Compound  Space group  Case  Method  Remark  Result
lattice diffusion of Be in Rh  -  -  DFT-PBEsol  the same calculation in r2SCAN missed its lab check  diffusion activation energy Q, including any defect formation 3.36 eV
third transition state in the aqueous cleavage of the Si-N bond of Si(OH)F2-NHSiH3 (a cluster model of silicon nitride) by F⁻ with NH4⁺  -  3 further explicit waters, etchant at 1 mol/L, its parts already together, associative path; at this point: H transfer  B3LYP-D4/C-PCM  -  Si–N_LG distance (LG: leaving group) 1.985 Å; magnitude of the imaginary frequency ν‡ 730 1/cm
the reaction SiCl3* → SiCl2* + Cl* on Si/Ti-terminated Ti5Si3(0001)  -  -  r2SCAN+rVV10//rev-vdW-DF2  not checked against measurements; run without spin, with rev-vdW-DF2's change with spin added; the program warned about an electronic state  surface reaction energy ΔE, each adsorbate in its own cell -1.47 eV
W solute at the Σ3 (111)[1-10] STGB in fcc Ir  -  one impurity atom per 0.77 nm²  DFT-PBEsol  the same calculation in r2SCAN missed its lab check  E_seg,min (from a bulk Ir substitutional site, negative if bound) -0.08 eV
Al₃O₃N (amorphous)  -  one N2 molecule, at one cell's bottleneck, in a ring of 5 Al, 2 N and 3 O atoms, centred 2.01 Å from the nearest atom of the undisturbed glass, closest contact N to O 2.15 Å  r2SCAN+rVV10  not checked against measurements; a learned potential made the glass; bonds of the glass change; for the intact gas, which may also react with the glass; the gas is partly an ion, which semilocal DFT favours; a lower path may be missing  E_a for permeation (highest transition state on the easiest route through the glass vs. the free gas) 5.41 eV; diffusion energy barrier ΔE_diff (top of the easiest pathway through the glass, with the lowest-energy site as zero) 3.35 eV; ZPE correction to the activation energy of permeation 0.08 eV
NbAl₃  No. 139  TiAl3-type (D022) structure, pulled in tension along [001] under a constant hydrostatic pressure of 4 GPa, other stresses allowed to relax, with stress and strain zeroed at the pressurized state  RPBE  not checked against measurements; in r2SCAN an instability sets in before the peak  ideal strength in tension (first peak of the true stress vs. strain curve) 32.6 GPa; engineering strain at the peak of the tensile stress–strain curve 25 %
monoclinic ZrO₂  -  Tc_Zr, charge 0, spin 3/2, about C1 symmetry, nucleus: Tc with 6 O at 1.94 to 2.16 Å, part of the defect and with the most spin  DFT-HSE06  not checked against measurements  ⁹⁹Tc nuclear quadrupole coupling constant (NQCC), eQV_zz/h -11.7 MHz; asymmetry parameter η 0.31
rock salt Al0.75Sc0.25N with Ca on 4.17% of the cation sites and O on 4.17% of the anion sites  -  stress-free, one quasi-random Al34Sc12Ca2N46O2 cell  r2SCAN+rVV10  -  unit-cell volume per cation site 18.61 Å^3
PtAl₂  No. 225  free-standing (100) slab, 0.79 nm thick,, 5 atomic planes thick, aluminum outermost on each side  DFT-r2SCAN  this method missed its lab check on elements' work functions  work function 3.81 eV
a free-standing (100) film of 6 cation layers cut from polar orthorhombic (Pca21) HfO2  -  polar axis c, 1×2 cell, bare, doped with 1 Zr for Hf per 51 Å² cell, dopants in the middle layers  r2SCAN+rVV10  not checked against measurements; the k-mesh can miss a band edge  average ionization potential of the two surfaces 7.66 eV; electron affinity χ (two-surface average) 3.38 eV; theoretical energy band gap (counting any surface states) 4.28 eV
HNMe2 adsorbed on bare tetragonal SrTiO3(001), TiO2-ended  -  adsorbed without dissociation, 0.83/nm²  HSE06-D3//r2SCAN+rVV10  the real surface's reconstruction is left out  binding energy to the surface (negative if bound) -1.62 eV
perovskite SrTiO₃:Na,Ta (1 Na_Sr + 1 Ta_Ti per 8 f.u.)  -  space group Cm, single quasi-random configuration, relaxed stress-free cell  r2SCAN+rVV10  not checked against measurements  normalised weight w_O at the valence band edge 0.98; Ti weight at the conduction band minimum (CBM) 0.82; Ta weight at the conduction band minimum (CBM) 0.10; O weight at the conduction band minimum (CBM) 0.05
amorphous 10:1:1 indium-gallium-zinc oxide  -  Ga atom (with a share of the trapped electrons; neighbours O at 1.91, 1.92 and 1.96 Å; nearest metal In at 2.80 Å; 1.59 Å from the defect) at an O vacancy with one H 3.3 Å away (charge -1; as H on metal; the missing O was bonded to 2 Ga and 1 Zn; the metals nearest to the vacant site are Ga at 1.6 Å, In at 2.0 Å, Ga at 2.2 Å, Zn at 3.3 Å and In at 3.7 Å)  HSE06 on r2SCAN geometries  such values missed their lab check; a learned potential made the glass; it may ionize in a larger cell; metals trap two of the electrons, and in HSE06 such forms are almost never as stable as charge +1; includes a lasting rearrangement of the glass  NQCC C_Q for Ga-71 -18.9 MHz; electric field gradient asymmetry parameter 0.81
bare AlN(10-10)  -  ordered monolayer of the phosphonic acid C11H26NO3P (R-PO(OH)2 → RPO3H* + H*, R = 11-aminoundecyl, H* on a surface anion), 4.32 molecules per nm², 2 per cell  rev-vdW-DF2  this kind of calculation missed its lab check; protons moved, so the layer isn't quite the equation's product; the molecules pull a cation off the surface, and may etch it  SAM thickness (uncoated surface's top atom to molecules' top atom, H atoms excluded) 14.7 Å
an N dangling bond (backed by two Si) near the interface of Si3N4 on the polar faces of GaN  -  4.6 Å into the amorphous Si3N4 from interface 2, the N face, (000-1), of GaN against Si3N4  TASK  one site in one model; shallow levels aren't counted; the defect moves or rebonds away from this site  preferred charge state in the p-type limit (Fermi level at the GaN VBM) 1 e; stable charge q at the GaN conduction-band edge Fermi level position -1 e
a-HfO₂ with an areal fluorine density of 6.7×10¹⁴ cm⁻²  -  ligand transfer F* + Ga(CH3)3 → CH3* + GaF(CH3)2, which hands CH3 to a top Hf atom (originally bonded to 5 F and 1 O), 1.19 nm² slab cell  RPBE//r2SCAN+rVV10  r2SCAN+rVV10 missed its lab check on barriers; a higher saddle may lie on the way; a lower path may exist; a more strongly bound state lies off this path; one patch of a glass that a learned potential made; the barrier may be largely the molecule's release from another site; the saddle may be that of another motion; the surface is metastable, as it has a lower form  E_a,overall (largest rise from any state to a later one, incl. desorption) 1.23 eV
rock salt MgO  -  Nb_Mg, charge +1, spin 1, about D4h symmetry, nucleus: O with 6 Mg at 2.07 to 2.11 Å, 4.71 Å from the atom with the most spin, mean of 8 alike  r2SCAN on HSE06 geometries  -  quadrupolar coupling constant χ of oxygen-17 0.13 MHz; integrated spin magnetization in the atom's Voronoi volume 0.001 electrons
CH₃CH₂OH(ads) → CH₂CH₂OH(ads) + H(ads) on acetylacetonate-covered Mo(110) (2.3 ligands/nm²)  -  1.75 nm² cell, acac: acetylacetonate  harmonic transition-state theory on optB88-vdW//rev-vdW-DF2  the same calculation in rev-vdW-DF2 missed its lab check on clean surfaces' barriers; the layer has a lower arrangement that the search missed  log10 k_f(200 °C) in s⁻¹ 4.3; log10 k_f(300 °C) in s⁻¹ 5.6; log10 k_f(400 °C) in s⁻¹ 6.5; log10 of the reverse rate constant in s⁻¹ at 300 °C, per site at unit coverages 5.5
amorphous 1:2:1 indium-gallium-zinc oxide  -  In atom (neighbours O at 2.16, 2.16, 2.19, 2.24, 2.32 and 2.50 Å; nearest metal Zn at 2.99 Å), defect-free, melt-quenched sample 7  r2SCAN ΔSCF  not checked against measurements; a learned potential made the glass  In 3d XPS binding energy shift vs. the mean over In atoms in the defect-free film 0.60 eV
O at the Σ9 (114)[1-10] symmetric tilt grain boundary in bcc W  -  interstitial solute, areal density 2.35 nm⁻²  PBEsol + Landauer transport  the same calculation in r2SCAN missed its lab check on pure metals' clean boundaries; the functionals differ widely on the added resistance; may not be converged  impurity-induced excess boundary resistance (resistance × area) 0.11 fΩ m²; RA product 1.34 fΩ m²; mean reflection coefficient for electrons 56.1 %; ballistic Landauer conductance per unit area 0.4182 ×10¹⁵ S/m²
free-standing α-Al₂O₃(11-20) thin film (corundum, R-3c, 6 cation layers)  -  both surfaces with 1 × (2 Cl in place of one O) per 36 Å² cell each, indexed to a 4.8 Å × 4.8 Å × 13.0 Å cell  one-shot HSE06 on r2SCAN+rVV10 orbitals and geometries  not checked against measurements; the k-mesh can miss a band edge  bulk-referenced electron affinity (average of the two surfaces) 1.02 eV
inward hydrogen diffusion at PtSi(011) (Si-terminated)  -  axes b < a < c, the most weakly bound atom of an adsorbed layer of 10.1 H atoms/nm² (8 per cell), with the others left on the surface, from its most stable site up to 2.37 Å deep to that 2.37 to 4.73 Å deep, no tunneling  rev-vdW-DF2 + harmonic transition-state theory  not checked against measurements  log₁₀ rate constant (s⁻¹) at 200 °C 8.5; log₁₀ rate constant (s⁻¹) at 300 °C 9.3; log₁₀ rate constant (s⁻¹) at 400 °C 9.8
amorphous 3:1:2 indium-gallium-zinc oxide  -  O atom (bonded to 2 In, 1 Ga and 1 Zn; 3.33 Å from the defect) at interstitial H (charge +1; as a hydroxyl; nearest metals Zn at 2.4 Å, In at 2.5 Å, Zn at 2.7 Å, In at 2.8 Å and Ga at 2.8 Å)  HSE06 on r2SCAN geometries  such values missed their lab check; a learned potential made the glass; the sign means little, as η is near 1  ¹⁷O quadrupole coupling C_Q (eQV_zz/h) -1.02 MHz
OH-terminated α-cristobalite SiO₂(101) with 4.9 OH nm⁻² as single silanols  -  reaction O-SiH3* + iPrOH → O-SiH2(OiPr)* + H2 (co-reactant's ligand exchange; following O-H* + SiH3(NiPr2) → O-SiH3* + HNiPr2; the grafted Si is bonded to one O of the surface), A_cell = 1.63 nm²  transition-state theory on HSE06-D3(BJ)//r2SCAN+rVV10 with a CCSD(T) cluster correction  r2SCAN+rVV10 missed its lab check on barriers; a higher saddle may lie on the way  lg(k/s⁻¹) for passage over the barrier from the adsorbed state at 300 °C -2.0; lg(k/s⁻¹) for passage over the barrier from the adsorbed state at 400 °C 0.0
amorphous In-Ga-Zn oxide (In:Ga:Zn = 2:3:1)  -  O atom (bonded to 1 Ga and 2 Zn; 2.81 Å from the defect) at an O vacancy with one H 2.5 Å away (charge -1; as H on metal; the missing O was bonded to 2 Ga and 1 Zn; the metals nearest to the vacant site are Ga at 1.4 Å, Zn at 1.6 Å, Ga at 2.9 Å, Ga at 3.4 Å and Zn at 3.4 Å)  HSE06 on r2SCAN geometries  such values missed their lab check; a learned potential made the glass; metals trap two of the electrons, and in HSE06 such forms are almost never as stable as charge +1  ¹⁷O quadrupole coupling C_Q (eQV_zz/h) 5.49 MHz
B4 ZnO  -  nearest-neighbor Na_Zn–N_O pair, charge -1, spin 1/2, about C3v symmetry, nucleus: O with 3 Zn at 1.91 to 1.92 Å and 1 Na at 2.17 Å, 3.6 Å from the atom with the most spin, mean of 3 alike  r2SCAN on HSE06 geometries  in a test radical the isotropic part was over 25% off the all-electron value  Fermi contact hyperfine coupling a_iso of ¹⁷O -0.52 MHz; A_dip(¹⁷O) (A∥ = A_iso + 2A_dip) -0.94 MHz
CH₂NH adsorbed on the Al/Cu-terminated (001) surface of η2-CuAl, indexed with b < c < a  -  -  detailed balance with unit sticking on rev-vdW-DF2  this method missed its lab check on binding energies  log10 of the rate constant for desorption in s⁻¹ at 200 °C -4.7; log10 of the rate constant for desorption in s⁻¹ at 300 °C -0.8; log10 of the rate constant for desorption in s⁻¹ at 400 °C 2.0
Si₄₂C₁₀O₆₄ model of amorphous silicon oxycarbide containing 9 at.% carbon and no hydrogen  -  reaction Si-O + HBr → Si-Br + H-O of one molecule with one Si-O bond, at a typical Si–O–Si linkage of 134°, breaking bond 1.63 Å, target Si bonded to 4 O, leaving O to 2 Si  PBE0-D3(BJ) on r2SCAN+rVV10 geometries  barely checked against measurements; the glass is a bond-switching model; probably about 0.2 eV too low, to judge by coupled cluster on molecules; the attacked bond doesn't fully break  E(TS) − E(free molecule) − E(empty glass) 1.87 eV; energy barrier relative to the most stable pre-reaction complex at the bond 2.31 eV
monoclinic Ga₂O₃  -  Mo_Ga, charge +2, spin 1/2, on the Ga site with 6 O at a mean 2.00 Å, about Cs symmetry, nucleus: Mo with 6 O at 1.90 to 2.09 Å, part of the defect and with the most spin  DD-PBE0 on HSE06 geometries  not checked against measurements  eQV_zz/h for ⁹⁵Mo -4.18 MHz
reaction CH3C* → CH3* + C* on Al-terminated D023-ZrAl3(110)  -  -  rev-vdW-DF2  not checked against measurements  surface reaction energy ΔE, each adsorbate in its own cell 0.30 eV
H-occupied O vacancy in amorphous Sn-Zn oxide with Sn:Zn = 2:1  -  avg. over sites  HISS  a learned potential made the glass; not checked against measurements; in r2SCAN it would probably ionise first at some sites  lowest single-hop barrier from metal-bound H to hydroxyl, charge state +1 1.27 eV
HfF4(100) with one added HfF4 unit  -  reaction Hf* + 4 F* + 2 Si(CH3)3(OCH3)(g) → HfF2(OCH3)2(g) + 2 SiF(CH3)3(g) at the added Hf atom (originally bonded to 6 F), 1.52 nm² cell  ωB97M-V//r2SCAN+rVV10  r2SCAN+rVV10 missed its lab check on which materials etch  overall reaction energy per atom removed 1.88 eV